{"compound": "Rh₃Co₄Ru intermetallic", "space_group": "Cm", "method": "r2SCAN", "remark": "doubtful", "atomic volume [Å³/atom]": 12.7}
{"compound": "Ag₂HgSiS₃Se", "space_group": "Cm", "method": "GW (G0W0@PBE)", "calculated E_gap [eV]": 1.00}
{"compound": "BaPb3", "space_group": "R-3m", "system": "+1.6% biaxial strain in the (0001) plane, other dimensions held", "method": "MS2", "near-Fermi-level density of states (DOS, window half-width ≈ 0.4 eV) [states/eV per atom]": 0.509}
{"compound": "Ga₂SSe₂", "space_group": "C2/m", "method": "GW (G0W0@r2SCAN)", "calculated min. direct gap [eV]": 1.438}
{"compound": "Be₅Fe intermetallic", "space_group": "F4̄3m", "method": "WC", "net magnetic moment μ [μ_B/atom]": 0.23}
{"compound": "palladium gold fluoride PdAu₂F₅", "space_group": "C2/m", "system": "+2% uniaxial strain parallel to [100]", "method": "r2SCAN+D3(BJ)", "remark": "doubtful", "b-axis length [angstrom]": 10.23, "distance from gold to the closest atom in its first coordination shell [angstrom]": 2.090, "distance from Au to its farthest first-shell neighbor [angstrom]": 2.090}
{"compound": "platinum selenide PtSe₂", "space_group": "R3̄m", "method": "vdW-DF2", "elastic stiffness constant C33 [GPa]": 26.73, "elastic stiffness constant C44 [GPa]": 2.76, "Poisson's ratio (Voigt–Reuss–Hill average)": 0.316}
{"compound": "tetragonal BiOBr", "space_group": "P4/nmm", "method": "HSE06+D3", "density ρ [g/cm^3]": 7.847, "avg. NN distance r_NN [angstrom]": 2.599, "cell length a [angstrom]": 3.897, "unit cell dimension c [angstrom]": 8.498, "average Bi-site bond length (4 nearest neighbors) [angstrom]": 2.313, "observed": "density 8.11 g/cm³ (tetragonal), a = 3.926, c = 8.103 Å (PbFCl type, 298 K)"}
{"compound": "Ag₂BiAsSe₄", "space_group": "Imma", "method": "HSE06", "remark": "doubtful: it includes the strain energy of another functional's geometry", "enthalpy of formation [eV/atom]": -0.17}
{"compound": "CsKTeSe", "space_group": "P3m1", "system": "keeping the CsRbTeSe lattice", "method": "r2SCAN", "calculated min. direct gap [eV]": 1.317}
{"compound": "Sr₂AuSbO₆", "space_group": "C2/m", "system": "keeping the Sr₂AuBiO₆ lattice", "method": "r2SCAN", "avg. NN distance r_NN [angstrom]": 2.092, "average Sb-site bond length (6 nearest neighbors) [angstrom]": 2.027}
{"compound": "cesium lithium rhodium fluoride Cs₂LiRhF₆", "space_group": "P3̄m1", "system": "+2% uniaxial strain parallel to [112̄0]", "method": "WC", "remark": "doubtful", "average electron effective mass [m₀]": 7.36}
{"compound": "Zn7CuO8", "space_group": "P4/mmm", "method": "r2SCAN", "cell length a [angstrom]": 4.274, "unit cell dimension c [angstrom]": 8.466, "density ρ [g/cm^3]": 6.971, "avg. NN distance r_NN [angstrom]": 2.109, "distance from copper to the closest atom in its first coordination shell [angstrom]": 2.092, "distance from Cu to its farthest first-shell neighbor [angstrom]": 2.137}
{"compound": "AlInSi₂Te₆", "space_group": "P312", "method": "LDA", "remark": "doubtful", "hole effective mass (harmonic mean over directions) [m₀]": 0.466}
{"compound": "Fe₂Ni₅Pd₅ intermetallic", "space_group": "Pmmm", "system": "Pmmm ordering, 67% unlike pairs", "method": "PBEsol", "atomic volume [Å³/atom]": 12.4}
{"compound": "Sr₄GeS₅", "space_group": "I4/m", "method": "PBEsol", "enthalpy of formation [eV/atom]": -1.77}